DFT results

Formula	Symmetry	System	Method	Remark	Result
MgO	Fm-3m	electrons	PBEsol on HSE06 bands	-	carrier drift mobility (300 K) 320 cm2/V·s; weighted mobility μw at 300 K 68 cm2/V·s; D(300 K) 8.3 cm²/s; transport relaxation time τ at 300 K 66 fs; acoustic-mode share of the electrical resistance to the nearest 5 per cent 5; 300 K effective mass for conductivity calculations 0.37 m₀
chalcopyrite CuBS2	-	holes in the valence band	PBEsol on HSE06 bands + spin-orbit coupling	The power factor isn't converged with the carriers' mesh of wavevectors	drift mobility along the a axis at 300 K 330 cm2/V·s; drift mobility μc along c at T = 300 K 450 cm2/V·s